ordered Hf0.5Zr0.5O2 (Pc), La incorporated on the Hf sublattice (La_{Hf}), polar orthorhombic phase, Hf and Zr in alternate (001) planes, charge +1, spin 1, about C1 symmetry, nucleus: Zr with 7 O at 2.03 to 2.28 Å, 7.62 Å from the atom with the most spin; DD-PBE0 on HSE06 geometries (remark: a lower, rearranged state exists; the defect's images may have set the spin's place; the isotropic part is numerically unsure by about 3 MHz; the isotropic part lacks core polarization); isotropic ⁹¹Zr HFCC: -6.94 MHz
amorphous indium zinc oxide with an atomic In:Zn ratio of 1:3, Zn atom (bonded to 4 O; 3.12 Å from the defect) at an O vacancy holding one H (charge -1; as H on metal; the missing O was bonded to 1 In and 3 Zn; nearest metals Zn at 2.0 Å, Zn at 2.1 Å, Zn at 2.4 Å, In at 2.5 Å and Zn at 3.1 Å); DFT-r2SCAN (remark: such values missed their lab check; a learned potential made the glass; it may ionize in a larger cell; metals trap two of the electrons, and in HSE06 such forms are almost never as stable as charge +1; includes a lasting rearrangement of the glass; the sign means little, as η is near 1); zinc-67 quadrupolar coupling C_Q: -16.7 MHz; ηQ: 0.94
bare Mo(110) slab, Mo(CO)6 adsorbed on a full inhibitor layer of butyl(dimethylamino)dimethylsilane (bound by SiMe2(nBu)(NMe2) → SiC8H20N* + ½ H2; 2.0 per nm²), less one molecule per cell,, lateral cell area: 1.54 nm²; r2SCAN+rVV10; shortest distance from the molecule's O to the surface's Mo: 2.28 Å; precursor Mo height above the top non-hydrogen atom of the undisturbed layer: 0.7 Å; net Bader charge of the adsorbed molecule: -0.26 e
Se-site As in free-standing 2H-MoSe2 single layer; rev-vdW-DF2 (remark: such values missed their lab check); (0/−1) thermodynamic transition level above the valence band edge: 0.42 eV; (0/−1) thermodynamic transition level below the conduction band edge: 1.07 eV; ε(0/-1) − E_vac: -5.11 eV
α-quartz silicon dioxide, Pb incorporated on the Si sublattice (Pb_{Si}), charge +1, spin 1/2, about C1 symmetry, nucleus: O with 2 Si at 1.59 to 1.64 Å, 2.49 Å from the atom with the most spin; PBEsol on HSE06 geometries (remark: HSE06, which gave the structure, may spread the hole too far); ¹⁷O A_iso: -2.03 MHz; oxygen-17 anisotropic hyperfine constant b, defined by A∥ = a + 2b: -15.7 MHz; ¹⁷O CQ: -4.57 MHz; site spin magnetisation (Voronoi-cell integration): 0.096 electrons
gaseous MoH(CH2CHCH2)CpI(CO); ωB97X-D3(BJ); μ_tot: 6.07 D
inward migration of H at the ScSi(010) surface with Sc termination, axes c < a < b, 1.7 H atoms/nm², from its most stable site on the surface to that up to 2.15 Å deep; RPBE on rescaled rev-vdW-DF2 geometries (remark: not checked against measurements); zero-point-exclusive overall barrier height: 1.42 eV
c-elemental silicon, Sn-F pair (Sn_{Si}–F_{i}), charge 0, spin 1/2, about Cs symmetry, nucleus: Si with 3 Si at 2.33 to 2.34 Å and 1 Sn at 2.51 Å, 2.51 Å from the atom with the most spin, mean of 2 alike; DD-PBE0 on HSE06 geometries (remark: this charge is never the stable one; probably depends on the cell's size; the isotropic part lacks core polarization); ²⁹Si Fermi contact term: -33.2 MHz; anisotropic ²⁹Si hyperfine constant b (A∥ = a + 2b): -2.73 MHz
one added water molecule (whole or as two hydroxyls) in amorphous In-Ga oxide (In:Ga = 1:1), at a site beside a void where it rests at charge 0 as two hydroxyls, with O bonded to In at 2.16 Å, In at 2.16 Å, Ga at 2.17 Å, and O bonded to Ga at 2.09 Å, In at 2.18 Å, Fermi level at the conduction band minimum, against water vapour; HSE06 (relaxed in HSE06) (remark: a learned potential made the glass; not checked against measurements, and a related check on crystals missed; without dispersion; one site in one model); defect formation energy E^f[X^q] for q = 0: -0.72 eV
nickel monosilicide (NiSi) (Pnma), Ga incorporated on the Si sublattice (Ga_{Si}); DFT-r2SCAN; q_Bader(Ga): 0.44 e; magnetic moment on the Ga atom: 0.0 μB; Ω_rel: 2.2 Å³; closest Ga-Ni contact: 2.35 Å; closest Ga-Si contact: 2.68 Å
amorphous multicomponent oxide with In, Ga and Zn cations in a mole ratio of 4:1:1, Zn atom (bonded to 4 O; to 5 O without the defect; 2.74 Å from the defect) at an O vacancy (charge +2; the missing O was bonded to 2 In, 1 Ga and 1 Zn; nearest metals Ga at 2.3 Å, In at 2.3 Å, In at 2.5 Å, Zn at 2.7 Å and In at 3.6 Å); LAK on r2SCAN geometries (remark: such values missed their lab check; a learned potential made the glass; includes a lasting rearrangement of the glass); zinc-67 quadrupolar coupling C_Q: 27.1 MHz
reaction Ti(O)H⁺(g) → TiH⁺(g) + O(g); ωB97M-V//ωB97X-D3(BJ) (remark: not checked against measurements; unsure, as CCSD(T) disagrees); dissociation energy at 0 K: 5.64 eV
solid Nb2I10, molecular crystal, space group P-1, 1 formula unit per primitive cell; rev-vdW-DF2; average Nb–I bond length: 2.774 Å; smallest intermolecular I–I separation: 3.88 Å
bare (10-10) face of hexagonal wurtzite ZnO, reaction Zn* + BBr3(g) → [1 B in Zn's place, with 1 Br adsorbed]* + ZnBr2(g) at a top Zn atom (originally bonded to 3 O), lateral cell area of 1.34 nm²; RPBE//r2SCAN+rVV10 (remark: not checked against measurements); conversion-step reaction energy (negative = exothermic): -3.98 eV
bare TiN(100), reaction MoO2Cl2 → MoO2Cl2* (between the inhibitors) at a full inhibitor layer of aniline (bound by aniline → C6H6N* + ½ H2; 4.5 per nm²), 1.78 nm² cell, gas at 10 Pa; transition-state theory on r2SCAN+rVV10 (remark: not checked against measurements; from a constrained structure, not a true saddle; its electronic state is in doubt; the top may be a constrained point on the way into the layer; with estimated vibrations); activation energy for reaction out of the adsorbed state from the Arrhenius equation at 400 °C: 1.16 eV; log10(ν / s⁻¹) of the reaction out of the adsorbed state at 400 °C: 12.2; log10 of the first-order rate constant for reaction of the adsorbed species, in s⁻¹, at 400 °C: 3.5
tetragonal (P42/nmc) HfO2 with La on 12.5% of the cation sites and W on 6.25% of the cation sites, stress-free, one quasi-random Hf26La4W2O64 cell; DFT (LDA) (remark: the same calculation in r2SCAN+rVV10 missed its lab check; the tetragonal cell is distorted, and is tetragonal only on average); energy difference from the polar Pca2_1 phase, E − E(Pca2_1): -17.6 meV per formula unit
bare W(110) slab, reaction HfCp(OMe)3 → C8H13HfO3* + H* (by C-H scission; HfCp(OMe)3 = (cyclopentadienyl)trimethoxohafnium) at a full inhibitor layer of acetylacetone (enol) (bound by Hacac → C5H7O2* + ½ H2; 2.7 per nm²), less one molecule per cell,, cell footprint 1.48 nm², gas pressure set to 10 Pa; transition-state theory on rev-vdW-DF2//r2SCAN+rVV10 (remark: not checked against measurements; from a constrained structure, not a true saddle; other bonds change too; with estimated vibrations); log10(k_−1/s⁻¹) for the reverse step at 250 °C: -5.0
metathesis reaction Co(CH2CHCH2)(CO)3 + AlH3 → CoH(CO)3 + AlH2(CH2CHCH2) in the gas phase; CCSD(T)//ωB97X-D3(BJ) (remark: not checked against measurements; a large T1 diagnostic); ΔrH(298 K): 84.0 kJ/mol
LaGeI (P-3m1), geometry optimized at the r²SCAN level; DFT-PBEsol (remark: without dispersion, so weakly bound layers or chains may lie too far apart); Fermi velocity averaged over the Fermi surface: 4.93 ×10⁵ m/s
lithium metatantalate (LiTaO3) (R3c), LiNbO3-type, (01-12)[01-1-1] shear, other stress components relaxed; DFT-r2SCAN; Cauchy shear stress at 14.9% shear strain: 10.9 GPa; Cauchy shear stress at 15.8% shear strain: 10.8 GPa
amorphous indium zinc oxide with an atomic In:Zn ratio of 1:1, In atom (neighbours O at 2.05, 2.09, 2.14, 2.18 and 2.32 Å; nearest metal Zn at 2.99 Å; 2.54 Å from the defect) at an O vacancy (charge +2; the missing O was bonded to 3 In and 1 Zn; nearest metals Zn at 2.1 Å, In at 2.2 Å, In at 2.5 Å, In at 2.7 Å and Zn at 3.4 Å); r2SCAN ΔSCF (remark: not checked against measurements; a learned potential made the glass; without the cell's charged background, about 0.2 eV higher per unit of positive charge); indium 3d core-level binding energy minus its mean value in the film without defects: 0.34 eV
amorphous In-Ga-Zn oxide (In:Ga:Zn = 2:2:1), Ga atom (bonded to 6 O; to 5 O without the defect; 3.99 Å from the defect) at interstitial H (charge -1; as H on metal; nearest metals In at 1.8 Å, Ga at 1.9 Å, Zn at 3.3 Å, In at 3.4 Å and In at 3.4 Å); HSE06 on r2SCAN geometries (remark: such values missed their lab check; a learned potential made the glass; usually not the lowest form at this charge; includes a lasting rearrangement of the glass); nuclear quadrupole coupling constant C_Q of ⁷¹Ga: 10.3 MHz
reaction of [Sn(NH3)2(H2O)2]²⁺ with NH3 in water to give [Sn(NH3)3(H2O)2]²⁺; PBE0-D3(BJ)/SMD//B3LYP-D4 with no outer waters (remark: the same calculation in ωB97M-V/SMD missed its lab check; the method's mean absolute error on like measurements is 8.8 log units); log10 of the stability constant at 25 °C: 3.9
Si3H8* + Cl* → SiH3SiH2SiH2* + HCl* on the Si-terminated TiSi(210) surface (b < c < a); optB88-vdW//rev-vdW-DF2 (remark: the same calculation in rev-vdW-DF2 missed its lab check; an adsorbate has partly split; a lower path, on which other bonds change too, may exist); Ea relative to separately adsorbed reactants: 1.69 eV
vitreous Al2O3, reaction Al-O + NH3 → Al-NH2 + H-O of one molecule with one Al-O bond, at a typical 1.82 Å bond making Al–O–Al angles of 118° and 132°, target Al bonded to 5 O, leaving O to 3 Al; r2SCAN+rVV10 (remark: this method missed its lab check on reaction energies; a learned potential made the glass; other bonds change too; the search is unsure in glasses with a metal; the attacked bond doesn't fully break); free energy change of the reaction at 25 °C with every gaseous species at 1 bar: 2.38 eV; free energy change of the reaction at 400 °C with every gaseous species at 1 bar: 3.06 eV; free energy change of the reaction at 900 °C with every gaseous species at 1 bar: 3.94 eV
polar orthorhombic Hf0.5Zr0.5O2 (space group Pca2₁), film orientation (001), -2% biaxial strain, Hf16Zr16O64 simulation cell, one quasi-random structure; r2SCAN+rVV10 (remark: not checked against measurements); mean strain-clamped static permittivity, electronic plus ionic: 21.3; κ along the surface normal of the film (static, fixed strain): 22.9; tr(ε∞)/3: 4.91; clamped static relative permittivity along a (long axis): 18.7; static relative permittivity εr along the b axis at constant strain: 22.4; static k value along the polar c axis at fixed strain: 22.9
TiAlN2 (I41/amd), O bound to the Ti vacancy, O next to 1 N and 1 Al, one Al atom moved from its own site to a site of Ti, host N displaced off the lattice sites, including the vacancy's formation, O taken from O2 gas, removed Ti referred to the pure element; r2SCAN+rVV10 on rescaled r2SCAN geometries (remark: not checked against measurements; a site further from the vacancy may bind it more); E_sol (no ZPE): 2.84 eV; dissolution energy with r2SCAN zero-point correction: 2.89 eV
tetragonal (P42/nmc) ZrO2:Ca with Ca at a cation-site fraction of 3.12% and compensating V_O at an O-site fraction of 1.56%, coherent with the (001) plane of the polar phase at -2% biaxial strain, in its own most stable orientation, one SQS supercell (Zr31CaO63); HSE06 on r2SCAN+rVV10 geometries (remark: the same calculation in r2SCAN+rVV10 missed its lab check); total energy difference with respect to the Pca2_1 ferroelectric film: 11.1 meV per formula unit
interstitial oxygen in low-density amorphous InGaZnO4 (5.24 g/cm³), at a site where it rests at charge 0 as a peroxide ion, with O bonded to Ga at 1.91 Å, Ga at 1.95 Å, and O bonded to In at 2.17 Å; DFT-r2SCAN (remark: a learned potential made the glass; not checked against measurements, and a related check on crystals missed; a single hole may be bound too weakly; one site in one model; a lower form of another sort isn't counted); effective U of the defect: -0.58 eV
anatase TiO2:Be (1 Be replacing Ti, 1 O vacancy, 16-formula-unit cell), most favorable arrangement found, P1 symmetry, no external stress; r2SCAN+rVV10 (remark: not checked against measurements); average Ti bond length: 1.932 Å; effective number of neighbours coordinating titanium: 5.7; average Be bond length: 1.563 Å; effective number of neighbours coordinating beryllium: 3
the gas-phase dissociative electron attachment e⁻ + BOCl → BO⁻ + Cl; CCSD(T)//ωB97X-D3(BJ) (remark: not checked against measurements); thermodynamic threshold energy at 0 K: 2.54 eV
Ru(10-15) slab with adsorbed cyclo[C(CH(CH3)2)CH2CH2C(CH3)CHCH]; detailed balance with unit sticking on rev-vdW-DF2 (remark: this method missed its lab check on binding energies); log10(kd/s⁻¹) for desorption at 200 °C: -15.8; log10(kd/s⁻¹) for desorption at 300 °C: -9.7; log10(kd/s⁻¹) for desorption at 400 °C: -5.4